First-principles data

## O-vacancy defect near the HfO2(100) (orthorhombic)/Al2O3 (amorphous) interface, 0.1 Å into the amorphous Al2O3 from interface 2, at a site bonded to 2 Al + 2 Hf
HSE06 hybrid DFT results
remark: one site in one model
net spin moment (charge state +2): 0.00 μB
shortest distance across the vacancy, Al-Hf (charge state +2): 3.15 Å